Calculated properties

transition-state theory on r²SCAN+rVV10 predicts that one triplet O2 molecule in fluorine-doped silicate glass (SiOF) with 7 at% F (Si36F8O68 supercell) (in the ring of 7 Si and 7 O atoms forming one cell's bottleneck, centred 2.06 Å from the nearest atom of the undisturbed network, closest approach 2.57 Å (O to O)) (remark: not checked against measurements; the glass is a bond-switching model; the search can miss sites where the gas takes an electron or reacts; uncertain by an order of magnitude or more; a real film may be far more permeable) has a log10 P at 25 °C for that cell (dilute-gas permeability P in mol/(m·s·Pa)) of -22.1, a log10 P at 200 °C for that cell (dilute-gas permeability P in mol/(m·s·Pa)) of -19.5, a log10 P at 400 °C for that cell (dilute-gas permeability P in mol/(m·s·Pa)) of -18.2 and a log10 P at 900 °C for that cell (dilute-gas permeability P in mol/(m·s·Pa)) of -16.7.
ωB97X-D3(BJ) gives gaseous Ge(CH2SiMe3)Cl3 (name: trichloro(trimethylsilylmethyl)germane) a Ge–C distance (center to ligand) of 1.909 angstrom, a Ge–Cl distance (center to ligand) of 2.132 angstrom, a smallest carbon–germanium–chlorine angle of 111 deg, a widest C–Ge–Cl angle of 114 deg, a smallest Cl–Ge–Cl valence angle of 106 deg and a maximum Cl–Ge–Cl valence angle of 107 deg.